Simulation summary

| Compound | Space group | Method | Remark | Theoretical exciton binding energy included in the optical gap [eV] |
|---|---|---|---|---|
| BeTe | P63mc | the Wannier-Mott model (on r2SCAN's masses and permittivity) | by the Wannier-Mott model | 0.05 |